First-principles data

When the reaction O-H* + InMe3 → O-InMe2* + CH4 (InMe3 = trimethylindium) at a full inhibitor layer of (dimethylamino)trimethylsilane (bound by SiMe3(NMe2) + H* → SiC3H9* + C2H7N; 2.5 per nm²), less one molecule per cell, on amorphous HfO2 with 6.7 OH per nm² (1.19 nm² cell, gas at 10 Pa) is calculated with transition-state theory on HSE06-D3(BJ)//r2SCAN+rVV10 (remark: not checked against measurements; one patch of a glass that a learned potential made; with estimated vibrations), the Arrhenius activation energy of the surface reaction starting from the adsorbed state at 250 °C is 0.96 eV, the log k (base 10, k in s⁻¹) for the surface reaction from the adsorbed state at 250 °C is 3.9, the log10(k_−1/s⁻¹) for the reverse step at 250 °C is 4.1 and the log10 γ (γ = reaction probability per collision) at 250 °C is -3.1.
We ran transition-state theory on HSE06-D3(BJ)//r2SCAN+rVV10 on the reaction [C4H10O3P]* + Mo(PhEt)2 → [C4H10O3P]Mo(PhEt)* + PhEt (Mo(PhEt)2 = bis(ethylbenzene)molybdenum) at a full inhibitor layer of butylphosphonic acid (bound by BuPO3H2 + OH* → PC4H10O3* + H2O; 3.4 per nm²), less one molecule per cell, on amorphous SiO₂ film surface with an areal OH density of 4.1/nm² (1.45 nm² supercell, gas pressure 10 Pa) (remark: not checked against measurements; no saddle was found; one patch of a glass that a learned potential made; the products lie above the transition state; the slab has a lower form; with estimated vibrations) and found that its lg(r_net / s⁻¹) per site, competing pathways excluded, T = 150 °C is -25.7 and its lg(r_net / s⁻¹) per site, competing pathways excluded, T = 350 °C is -16.1.
When the reaction Ru(EtCp)(NC4H4) → C11H12NRu* + H* (by C-H scission; Ru(EtCp)(NC4H4) = (ethylcyclopentadienyl)(pyrrolyl)ruthenium) at a full inhibitor layer of aniline (bound by aniline → C6H6N* + ½ H2; 5.4 per nm²), less one molecule per cell, on bare Cu(111) (1.48 nm² cell) is calculated with optB88-vdW//r2SCAN+rVV10 (remark: not checked against measurements; the top may be a constrained point on the way into the layer), the TS energy relative to separated reactants is 1.73 eV, the activation barrier relative to the adsorbed state is 2.50 eV and the shift of the transition-state energy by the inhibitor, inhibited less uninhibited surface, each at its best site is 1.28 eV.
We ran r2SCAN+rVV10 on a full inhibitor layer of phenylphosphonic acid (bound by PhPO3H2 → PC6H6O3* + ½ H2) on clean TiN(100) (1.78 nm² surface unit cell, packing density 4.5 molecules/nm²) (remark: its electronic state is in doubt) and found that its largest pinhole diameter after desorption of the least strongly bound molecule is 1.4 angstrom, its fractional coverage based on van der Waals radii is 0.99, its maximum pinhole diameter is 0.8 angstrom and its ⟨z_top⟩ of the adsorbed molecules relative to the surface is 7.8 angstrom.
When the reaction Si(NCO)4 → Si(NCO)3* + NCO* at a full inhibitor layer of (dimethylamino)trimethylsilane (bound by SiMe3(NMe2) → SiC5H14N* + ½ H2; 1.9 per nm²), less one molecule per cell, on clean ruthenium (0001) surface (1.57 nm² surface unit cell) is calculated with rev-vdW-DF2//r2SCAN+rVV10 (remark: not checked against measurements), the adsorbed-product state energy with respect to the isolated reactants is -2.20 eV.